Computed values

Cs4Ti3SiB4O16 (space group I-42m) by DFT (r2SCAN) -> V/N 15.1 Å³/atom
NaAsSeS (space group Cc) by at 0 K, r2SCAN+rVV10 -> largest component of the clamped Pockels tensor 21.83 pm/V, maximum clamped electro-optic figure of merit n³r 550.0 pm/V, constant-strain n³r normalised by the permittivity along the field for the most favourable direction 43.01 pm/V
ordered BeTe0.5Se0.5 (space group P-4m2) by r2SCAN+rVV10 -> computed minimum direct band gap 2.21 eV
K2CuVSe2S2 (space group Fdd2) by DFT (r2SCAN) -> bulk modulus B 22 GPa
KTlIn2TeSe3 (space group C2) by hybrid DFT (HSE06) -> computed electronic band gap 2.45 eV
Sc2O (space group C2/c) by DFT (PBEsol) -> V/N 15.1 Å³/atom
Ti3Cr2Ge3 (space group P63/mcm) by DFT (PBEsol) -> bulk modulus B 173 GPa
ordered Sn0.25Ge0.25Si0.5 (space group I-42d) by DFT (r2SCAN) -> formation energy 0.10 eV atom⁻¹
Ga2PSe (space group P63/mmc) by r2SCAN+rVV10 -> density ρ 4.62 g/cm3, E_coh 3.64 eV atom⁻¹
CoNi2Si6 (space group Immm), spin-orbit: if heavy by DFT (r2SCAN) -> r2SCAN resistivity of a square wire of width 8 nm at 300 K, including any spin-orbit correction 22.4 μΩ-cm
Cs2Ag2Cu2TaVTe8 (space group P2), temperature: 300, mass of: Cs, mass: 10.0 by Boltzmann equation in r2SCAN+rVV10, with Cs's mass set to 10 -> Tr(κph)/3 at T = 300 K from the phonon Boltzmann equation at the r2SCAN level, with one atomic species assigned a different mass 1.19 W/m-K, maximum directional κL at 300 K from the r2SCAN phonon Boltzmann transport equation with one element's mass modified 1.69 W/m-K, r2SCAN BTE phonon thermal conductivity κph in the direction of poorest heat conduction at 300 K, with one element assigned a different mass 0.41 W/m-K, lattice thermal conductivity anisotropy κ_max/κ_min at 300 K with one element's mass changed (BTE, r2SCAN) 4.16, direction-averaged κL at 300 K without isotope scattering (r2SCAN phonon BTE, modified atomic mass for one element) 1.20 W/m-K, r²SCAN BTE mode-averaged phonon linewidth normalized by frequency at 300 K with mass substitution on one element 3.10 %
AlSi4C4N (space group Pmn21) by DFT (r2SCAN) -> V/N 10.4 Å³/atom
LiCoB4 (space group Cmmm), spin-orbit: if heavy by isotropic Eliashberg theory in r2SCAN -> superconducting transition temperature from isotropic Eliashberg theory 1.3 K
CoFe2Te3 (space group Pmmn) by DFT (r2SCAN) -> formation energy -0.10 eV atom⁻¹
Mo3C2 (space group R-3c) by isotropic Eliashberg theory in r2SCAN -> superconducting transition temperature from isotropic Eliashberg theory 25.2 K; vs experimental value: Mo3C2 (complex hexagonal, P63/mmc): superconducting temperature = 8 K (transition midpoint)
GaAsO4 (space group Cmmm), temperature: 300 by DFT (r2SCAN) -> lattice thermal conductivity along [001] at 300 K obtained by solving the BTE with r2SCAN force constants 41.34 W/m-K
MgSnN2 (space group Pna21) by r2SCAN+rVV10 -> magnetization M 0.00 μB per atom
Ti3Ni20P6 (space group R3m) by DFT (r2SCAN) -> bulk modulus B 204 GPa
KP3 (space group P1) by DFT (r2SCAN) -> V/N 29.0 Å³/atom
Ag3NOF8 (space group P4/n) by r2SCAN+rVV10 -> magnetization M 0.00 μB per atom
Cs2TiSnW2O8(AsO4)2 (space group Pm) by DFT (r2SCAN) -> V/N 18.3 Å³/atom
CoO2(121) (space group Pbcn) by DFT (r2SCAN) -> workfunction 6.36 eV
Y2Sc2Zr2BeB11 (space group P-6m2), (10-16) surface by DFT (r2SCAN) -> specific surface energy 2.24 J/m²
monoclinic ZnAs2, temperature: 900, bands: hse06, carriers: electrons, doping: 19 by strained cells' levels (r2SCAN, without spin-orbit coupling) -> conduction-band deformation potential 2.9 eV
Tl2GeTe4(100) (space group Pnma) by r2SCAN+rVV10 -> specific surface energy 0.29 J/m²
MgMnPd (space group P4/nmm) by phonons alone in PBEsol, with the spins held in order, at 300 K -> phonon-limited electrical resistivity at 300 K 14.78 μΩ-cm, mean free path of conduction electrons at 300 K limited by lattice vibrations alone 10.3 nm
NaMg4V3O12 (space group I-42d) by DFT (r2SCAN) -> density ρ 3.41 g/cm3, energy above the lowest-energy combination of other phases -24 meV atom⁻¹, E_coh 5.60 eV atom⁻¹
Rh6VO4(PO4)5 (space group C2) by DFT (r2SCAN) -> V/N 12.4 Å³/atom
ordered Ga0.75Al0.25Sb (space group P-43m) by r2SCAN+rVV10 -> formation energy -0.21 eV atom⁻¹
Ba2Ru3O9(111) (space group I23) by DFT (r2SCAN) -> specific surface energy 1.00 J/m²
InGa2P3 (space group I-4m2), temperature: 300 by hybrid DFT (HSE06) -> phonon thermal conductivity in the direction of highest conductivity at 300 K from HSE06 Boltzmann transport calculations 59.40 W/m-K, isotopically pure mean κL at 300 K (HSE06, BTE) 54.87 W/m-K, HSE06-BTE ratio of four-phonon to total scattering for heat-conducting modes at T = 300 K 19.6 %, mean free path above which phonons carry half of the heat at 300 K (Boltzmann transport, HSE06) 505.6 nm, κph(300 K) along a from HSE06 Boltzmann transport calculations 59.40 W/m-K, HSE06 phonon thermal conductivity in the b direction at 300 K from Boltzmann transport theory 59.40 W/m-K
GePS (space group Pnma) by DFT (r2SCAN) -> density ρ 3.22 g/cm3, energy above the lowest-energy combination of other phases 69 meV atom⁻¹, E_coh 3.57 eV atom⁻¹